First-principles data

r²SCAN+rVV10 predicts that thallium hydroxide in P2$_{1}$, monoclinic has a mean Bader basin volume V$_{Bader}$ of Tl of 28.9 Å3, a mean Bader basin volume V$_{Bader}$ of O of 16.0 Å3 and a mean Bader basin volume V$_{Bader}$ of H of 3.0 Å3.

r2SCAN gives Sn-119 Mossbauer data on SnGe$_{2}$Si in I-42d, tetragonal a Sn isomer shift δ (vs. CaSnO$_{3}$ or SnO$_{2}$) of 1.85 mm/s, a Mössbauer quadrupole splitting of tin of -0.11 mm/s, an electric field gradient (EFG) V$_{zz}$ at tin nuclei of 1.35 ×10²¹ V/m² and an asymmetry parameter of the electric field gradient at Sn of 0.00.

r2SCAN predicts that PtMg$_{3}$ in P6$_{3}$/mmc, hexagonal has an electronic density of states at the Fermi level N(E$_{F}$) of 0.48 per eV per atom.

HSE06 gives K$_{6}$Br$_{5}$F in C2/m, monoclinic a calculated min. direct gap of 5.59 eV, a calculated energy gap including spin-orbit interaction of 5.43 eV and a calculated direct gap E$_{g}$,dir with spin-orbit coupling included of 5.43 eV.